Simulation summary

trigonal tantalum niobium telluride TaNbTe₄ in #164 | PBE+D3(BJ) | density of states within about 0.4 eV of the Fermi level: 0.576 states/eV per atom
YSc2N3 in P-3m1, -0.5% biaxial strain in the (0001) plane | DFT-PBEsol | density of states within about 0.4 eV of the Fermi level: 0.043 states/eV per atom | energy relative to the unstrained cell: 0.913 meV/atom | mean in-plane stress, positive in tension: -2.230 GPa
trigonal Nb₂SSe₂Te in #156, P3m1-type order, 31% pairs of dissimilar atoms | r2SCAN+D3(BJ) | density of states within about 0.4 eV of the Fermi level: 0.717 states/eV per atom | energy relative to the P3m1 order with 8% unlike pairs: 0.201 meV/atom
orthorhombic Ta₂AsP in #25 | DFT-r2SCAN | density of states within about 0.4 eV of the Fermi level: 0.171 states/eV per atom
orthorhombic MnFePtNi₅ intermetallic in #74 | DFT-PBE | density of states within about 0.4 eV of the Fermi level: 0.814 states/eV per atom | spin polarisation near the Fermi level: -28.55 % | largest spin moment on one atom: 3.439 μB | energy relative to the Amm2 order: -0.670 meV/atom
trigonal Sn₃VS₄Se₄ in #164, -1% uniaxial strain parallel to [11̄00] | PBE+D3(BJ) | density of states within about 0.4 eV of the Fermi level: 0.250 states/eV per atom | spin polarisation near the Fermi level: 65.91 % | largest spin moment on one atom: 1.264 μB | energy relative to the unstrained cell: 0.640 meV/atom | uniaxial stress, positive in tension: -0.961 GPa
hexagonal tantalum nitride Ta₅N₆ in #193 | DFT (LDA) (remark: doubtful) | density of states within about 0.4 eV of the Fermi level: 0.268 states/eV per atom
Ti2HfCN2 in Imm2 | BLYP | density of states within about 0.4 eV of the Fermi level: 0.357 states/eV per atom
hexagonal titanium hafnium chromium nitride Ti₃Hf₂CrN₆ in #174 | DFT-PBE | density of states within about 0.4 eV of the Fermi level: 0.503 states/eV per atom
γ′-tetrairon mononitride, spin-restricted | DFT-PBE | density of states within about 0.4 eV of the Fermi level: 2.112 states/eV per atom | energy relative to the ferromagnetic start: 369.8 meV per Fe atom
Ta7NbC8 in C2/m, +1% biaxial strain in the (001) plane | DFT-PBE | density of states within about 0.4 eV of the Fermi level: 0.329 states/eV per atom | energy relative to the unstrained cell: 4.362 meV/atom | mean in-plane stress, positive in tension: 6.189 GPa
monoclinic titanium tin platinum sulfide TiSn₂PtS₈ in #10, -2.25% uniaxial strain parallel to [100] | PBE+D3(BJ) | density of states within about 0.4 eV of the Fermi level: 0.158 states/eV per atom | energy relative to the unstrained cell: 4.234 meV/atom | uniaxial stress, positive in tension: -2.796 GPa